Relaxed structures from a DFT study of one Cd atom on free-standing monolayer 1H-WS2 with a vacancy of one W and all its six S neighbours

They can include metastable forms and reference structures, such as a clean host or a free molecule. Learned potentials proposed many of the starting structures, and made any amorphous part.

A slab (CdS48W26), relaxed in r2SCAN+rVV10:
75
Lattice="14.2655 8.2362 0 -14.2655 8.2362 0 0 0 17" pbc="T T F"
S -2.965 1.711 6.945
S -4.724 4.532 6.946
S -1.556 4.474 6.943
S 1.544 4.487 6.94
S 4.721 4.537 6.946
S -7.933 4.58 6.942
S 7.928 4.583 6.941
S -9.612 7.335 6.939
S -6.358 7.315 6.945
S -3.163 7.311 6.942
S -0.005 7.315 6.941
S 3.156 7.313 6.943
S 6.352 7.32 6.942
S 9.612 7.346 6.943
S -7.978 10.063 6.949
S -4.755 10.082 6.943
S -1.569 10.115 6.946
S 1.562 10.113 6.949
S 4.751 10.084 6.945
S 7.978 10.061 6.946
S -3.113 12.892 6.941
S 3.107 12.892 6.938
S -11.286 9.948 6.959
S 0.008 13.036 6.959
W -4.67 2.696 8.498
W -1.416 2.672 8.497
W 1.417 2.698 8.498
W 4.668 2.698 8.499
W -9.543 5.509 8.5
W -6.33 5.473 8.499
W -3.147 5.459 8.498
W -0.008 5.453 8.498
W 3.144 5.46 8.498
W 6.328 5.48 8.498
W 9.538 5.516 8.498
W -11.228 8.096 8.5
W 11.243 8.126 8.498
Cd -14.256 8.231 8.498
W -7.969 8.232 8.499
W -4.758 8.236 8.499
W 4.753 8.238 8.499
W 7.964 8.232 8.498
W -1.582 8.252 8.498
W 1.573 8.25 8.499
W -6.359 10.984 8.499
W -3.156 11.02 8.499
W 3.151 11.021 8.499
W 6.361 10.981 8.499
W -0.003 11.081 8.499
W -1.628 13.896 8.499
W 1.641 13.911 8.5
S -11.286 9.949 10.039
S -7.977 10.064 10.049
S 1.561 10.112 10.049
S 0.006 13.035 10.039
S -2.963 1.711 10.052
S -4.724 4.532 10.052
S -1.556 4.473 10.053
S 1.543 4.486 10.056
S 4.721 4.538 10.051
S -7.932 4.579 10.058
S 7.929 4.583 10.055
S -9.611 7.336 10.061
S -6.357 7.316 10.053
S -3.163 7.31 10.055
S -0.005 7.314 10.055
S 3.156 7.312 10.054
S 6.352 7.32 10.055
S 9.613 7.346 10.053
S -4.755 10.082 10.054
S -1.569 10.115 10.051
S 4.751 10.083 10.053
S 7.979 10.061 10.052
S -3.114 12.892 10.057
S 3.107 12.891 10.062
